| compound | system | functional | remark | net Rh growth per cycle (100 °C) [atoms/nm²] |
|---|---|---|---|---|
| AB-type thermal ALD of Rh on Rh(111) (A = [RhCl(CO)2]2, B = (CH3)3CNH2) | doses: 10 Pa for 2 s then 100 Pa for 10 s, with 5 s purges | a mean-field microkinetic model on RPBE//rev-vdW-DF2 (worse than guessing on published processes) | this model missed its lab check; the model has no sink for the precursor's carbon, so any that stays limits growth; no growth of Rh; that may be false, as this functional puts deposition too far uphill | 0.00 |